First-principles data

Formula; Symmetry; Functional; Result
NbSeS; P-3m1, trigonal; r2SCAN+rVV10; "saturation magnetisation μ_0M_s 0.15 T; spin polarization of the density of states at the Fermi level -65 %"
Pt9MoMg2; P4/mmm, tetragonal; r2SCAN meta-GGA; "saturation magnetisation μ_0M_s 0.020 T; spin polarization of the density of states at the Fermi level 7 %"
TiAg3F8; C222, orthorhombic; r2SCAN meta-GGA; "saturation magnetisation μ_0M_s 0.056 T; spin polarization of the density of states at the Fermi level -98 %"
Pt3RhLa2Si4; P-4m2, tetragonal; r2SCAN meta-GGA; "saturation magnetisation μ_0M_s 0.023 T; spin polarization of the density of states at the Fermi level 7 %"
Cr4CoTe8; P-3m1, trigonal; r2SCAN meta-GGA; "saturation magnetisation μ_0M_s 0.41 T; spin polarization of the density of states at the Fermi level 46 %"
antiperovskite SnFe3N; -; r2SCAN meta-GGA; "saturation magnetisation μ_0M_s 1.27 T; spin polarization of the density of states at the Fermi level -36 %"
Al3Sc4; P6/mmm, hexagonal; r2SCAN meta-GGA; "saturation magnetisation μ_0M_s 0.056 T; spin polarization of the density of states at the Fermi level -12 %"
V3SrCs2F12; C2/m, monoclinic; r2SCAN+U; saturation magnetisation μ_0M_s 0.27 T